o-HfO<sub>2</sub> (Pca2<sub>1</sub>, #29), Ta incorporated on the Hf sublattice, N↑ − N↓ equivalent to 2 μB at q = -1 and 1 μB at q = -2 by r2SCAN meta-GGA (remark: one charge is never the lowest (negative U); such energies were too low in their lab check) -> vertical photoionization energy for electron emission from charge state -2 2.05 eV, vertical emission energy for radiative capture of a hole by the defect in charge state -2 2.89 eV